Formula	Symmetry	Theory	Remark	Mean electron mass [electron masses]
AlKSe2	I4/mcm, No. 140	optB88-vdW	-	0.23
BrH6IS2	R3m, No. 160	LAK	doubtful	0.68
O4Se3Y4	Amm2, No. 38	OFR2	-	0.15
HgMg5O6	P-3m1, No. 164	r2SCAN meta-GGA	-	0.63
CsMg2RbSb2	P4mm, No. 99	DFT (PBEsol)	-	0.28
Cd3Zn2S3Se2	R3m	r2SCAN meta-GGA	-	0.14
InSc3Se6Tl2	C2/m, No. 12	DFT (PBEsol)	doubtful: the gap is so narrow that the bands may be inverted	0.74
AgF6RbSi	P312, No. 149	MVS	-	0.70
Al4In2SSe5	Cm, No. 8	DFT-LDA	-	0.30
BaCaS3Zn	Cmcm, No. 63	r2SCAN meta-GGA	-	0.47
KNbSe3	R-3, No. 148	mTASK	-	1.69
C2Cl4Lu3Sc	Pm, No. 6	rVV10	doubtful: it relaxed to a cell whose proportions differ from the given one's by over 8%	0.53